First-principles data

At the r2SCAN meta-GGA level, an O atom (neighbours Ga at 2.04 Å (which has 5 O), Zn at 2.06 Å (4 O), In at 2.11 Å (4 O), In at 2.26 Å (6 O); 2.77 Å from the defect) at an O vacancy (charge +2; the missing O was bonded to 1 In, 1 Ga and 1 Zn; nearest metals In at 2.3 Å, Zn at 2.7 Å, Zn at 2.7 Å, Ga at 3.2 Å and Ga at 3.4 Å) in amorphous 4:2:3 indium-gallium-zinc oxide (remark: not checked against measurements; a learned potential made the glass; includes a lasting rearrangement of the glass; without the cell's charged background, about 0.2 eV higher per unit of positive charge; with the core hole its sign may differ) shows an initial-state O 1s binding-energy shift (relative to its element's mean in the defect-free film) of 0.42 eV and an initial-state O 1s binding-energy shift (relative to the same atom without the defect) of 0.50 eV.